Compound & Space group & System & Functional & Remark & Result \\
\hline
SrAgTeF & #129 & neutral missing Sr atom, at the Sr-rich extreme & r²SCAN & - & energy of formation 5.31 eV \\
NaZnPO4 & #14 & missing Na atom, at the defect's most favorable μ limit & r²SCAN with HSE06 band edges & further charges may be stable & formation energy ΔEf with the Fermi level at the center of the bandgap 0.25 eV \\
OsBr2Cl6 & P21/c & - & r²SCAN+rVV10 & - & exfoliation energy 10.2 meV Å⁻²; exfoliation energy E_exf 48 meV atom⁻¹; interlayer binding energy for an energetically more favourable stacking 12.3 meV Å⁻²; depth of the monolayer valence band maximum below the vacuum level 6.72 eV \\
Hf3N4(201) slab & #12 & top layer N, then Hf & r²SCAN & - & vertical relaxation of surface nitrogen (negative towards the centre of the slab) -0.06 angstrom \\
Hf2CuGe4(010) slab & #63 & top layer Ge, then Hf & r²SCAN & - & vertical relaxation of surface germanium (negative towards the centre of the slab) -0.09 angstrom \\
hcp Ru & #194 & vacancy-mediated Sn diffusion on the Ru sublattice & r²SCAN & - & barrier to migration along, but not necessarily only along, [1 0 0] 2.59 eV; energy of the highest-lying transition state in which the impurity atom moves 0.91 eV; upper bound on the 3D migration barrier 2.63 eV; activation energy for diffusion 4.86 eV; formation energy of a vacancy 2.89 eV; vacancy–solute binding energy (positive values indicate attraction) 0.62 eV \\
Fe2Co3Ge & P-3m1 & (10-10) surface, ending in half a plane of CoGe over FeCo & r²SCAN & - & on-site magnetic moment μ of the outermost Co atoms 1.88 Bohr magnetons; on-site magnetic moment μ of the outermost Fe atoms 3.14 Bohr magnetons \\
AlVO4 & #2 & missing vanadium atom, 2i site at (0.0, 0.5, 0.76) & HSE & further charges may be stable & E(+/0) - E_VBM 2.60 eV; E_CBM - E(+/0) 2.12 eV; E(0/-) - E_VBM 2.86 eV; E_CBM - E(0/-) 1.86 eV; E(-/2-) - E_VBM 3.75 eV; E_CBM - E(-/2-) 0.96 eV \\
HgBeSe2 & Pna21 & Al on Be's site & r²SCAN with HSE06 band edges & - & E(+/0) - E_VBM 1.91 eV; E_CBM - E(+/0) 0.01 eV \\
hexagonal La2O3 & #164 & O-site N paired with La-site Si & PBE0 & - & E(3+/2+) - E_VBM 2.38 eV; E(2+/0) - E_VBM 2.48 eV; E(0/2-) - E_VBM 5.14 eV \\
m-HfO2 & - & O-site N paired with Hf-site Sr & r²SCAN & - & binding energy Eb ((N(O)–Sr(Hf))^{••} from N(O)^{••••} + Sr(Hf)′′, positive if bound) 2.91 eV; binding energy Eb ((N(O)–Sr(Hf))′ from N(O)^{•} + Sr(Hf)′′, positive if bound) 1.22 eV; binding energy Eb ((N(O)–Sr(Hf))′′′ from N(O)′ + Sr(Hf)′′, positive if bound) -0.79 eV \\
Al8C3N4 & R-3m & (10-11) surface, ending in Al over N, Al, C, Al, N, Al and C & r²SCAN & - & isotropic part of the surface stress tensor (positive for tension) -0.2 N/m \\
SrBi2Ta2O9(100) slab & #41 & top layer a half layer of O, then SrBi2Ta2O3 & r²SCAN & - & occupied surface-state energy relative to the VBM 0.23 eV; isotropic part of the surface stress tensor (positive for tension) 0.0 N/m \\
wolframite-type ScTaO4 & - & Sc antisite on the Ta site, at the defect's most favorable μ limit & r²SCAN with HSE06 band edges & further charges may be stable & formation energy ΔEf with the Fermi level at the center of the bandgap 0.34 eV \\
In2NpBr4F2 & #12 & - & r²SCAN+rVV10 & - & E_f -1.84 eV per atom \\
Ca3InP3 & #62 & In antisite on the Ca site, 4c site at fractional coordinates (0.27, 0.25, 0.29), growth optimized for forming this defect & r²SCAN with HSE06 band edges & - & formation energy in the +1 charge state with the Fermi level at the valence band maximum 0.19 eV; formation energy in the -1 charge state with the Fermi level at the valence band maximum 2.78 eV \\
baddeleyite (ZrO2) & - & O-site C paired with Zr-site Ti & r²SCAN & - & lowest total energy found for defects 3.88 Å apart minus that of the nearest pair in the -2 charge state 0.41 eV; lowest total energy found for defects 4.05 Å apart minus that of the nearest pair in the -2 charge state 0.52 eV; lowest total energy found for defects 4.27 Å apart minus that of the nearest pair in the -2 charge state 0.47 eV; lowest total energy found for defects 4.4 Å apart minus that of the nearest pair in the -2 charge state 0.51 eV; lowest total energy found for defects 4.47 Å apart minus that of the nearest pair in the -2 charge state 0.47 eV; lowest total energy found for defects 4.52 Å apart minus that of the nearest pair in the -2 charge state 0.30 eV \\
CuRe2O8 & #2 & - & r²SCAN+rVV10 & - & E_hull 0.0 meV atom⁻¹; cohesive energy (E_coh) 5.44 eV per atom; ρ_calc 5.65 g/cm³; spin-orbit-corrected formation energy per atom -1.527 eV per atom \\
Ti8GeSi7(1-11) slab & #2 & top layer GeSi3, then 4 Ti & r²SCAN & - & electron work function 4.44 eV \\
IrP3O9(01-1) slab & #2 & top layer O, then P, from the bulk band edges & HSE & - & ionization energy 8.40 eV \\
FeRh4CuIn2 & P4/mmm & neutral Cu vacancy, Cu-rich & r²SCAN & - & energy of formation 1.46 eV \\
L10 CuAu & P4/mmm & (100) surface, ending in half a plane of Au over Cu & r²SCAN & - & surface energy γ 1.39 J/m^2 \\
Ti2Ru3As2 & #160 & As-site Ge, Wyckoff site 3a, (x, y, z) = (0, 0, 0.25), atomic chemical potentials minimizing the defect formation energy & r²SCAN with HSE06 band edges & - & formation energy in the 0 charge state with the Fermi level at the valence band maximum 0.51 eV; formation energy in the -1 charge state with the Fermi level at the valence band maximum 0.51 eV \\
LiAl(NH2)4 & #14 & Li-site Tm & r²SCAN+rVV10 with HSE06 band edges & further charges may be stable & N_unpaired (excluding 4f, q = +2) 0.00; N_unpaired (excluding 4f, q = +1) 1; N_unpaired (excluding 4f, q = 0) 0.00 \\
ferroelectric KDP (KH2PO4) & - & (010) surface plane, top layer H, then O and O & r²SCAN & - & surface energy γ 0.34 J/m^2 \\
Rh0.25Sb1.75Se3 & #1 & disordered solid solution & HSE & The cell didn't keep the structure that is given, since its atoms moved up to 1.3 Å from their sites, so its values are those of a distorted form & calculated VBM–CBM gap 0.89 eV \\
KNaS & #62 & S-site F & r²SCAN with HSE06 band edges & - & emission bandwidth at 300 K for hole capture by a center of charge 0 0.50 eV \\
MgNiCo5O12 & #1 & - & r²SCAN+U+rVV10 & - & exfoliation energy 25.5 meV Å⁻²; exfoliation energy E_exf 27 meV atom⁻¹; depth of the monolayer valence band maximum below the vacuum level 8.65 eV; χ (monolayer) 7.15 eV; monolayer thickness t (top to bottom atomic plane) 6.74 angstrom \\
Hg2ZnSe3 & #9 & missing Hg atom, Wyckoff site 4a, (x, y, z) = (0, 0.08, 0), atomic chemical potentials minimizing the defect formation energy & r²SCAN+rVV10 with HSE06 band edges & further charges may be stable & formation energy ΔEf with the Fermi level at the center of the bandgap 1.47 eV \\
ZrSi2O6 & #15 & missing O atom, on the 8f position with (x, y, z) = (0.14, 0.5, 0.96) & HSE & further charges may be stable & E(2+/0) - E_VBM 3.90 eV; E_CBM - E(2+/0) 2.88 eV; E(0/-) - E_VBM 6.33 eV; E_CBM - E(0/-) 0.46 eV \\
MgSiAsP & #9 & missing P atom, at the defect's most favorable μ limit & r²SCAN with HSE06 band edges & further charges may be stable & formation energy in the +3 charge state with the Fermi level at the valence band maximum 1.51 eV; formation energy in the +2 charge state with the Fermi level at the valence band maximum 1.70 eV; formation energy in the +1 charge state with the Fermi level at the valence band maximum 1.83 eV; formation energy in the 0 charge state with the Fermi level at the valence band maximum 2.77 eV; formation energy in the -1 charge state with the Fermi level at the valence band maximum 4.04 eV; formation energy in the -2 charge state with the Fermi level at the valence band maximum 6.42 eV \\
Ga7AlO12 & #2 & Ga antisite on the Al site, at the defect's most favorable μ limit & r²SCAN with HSE06 band edges & - & formation energy in the 0 charge state with the Fermi level at the valence band maximum 0.11 eV \\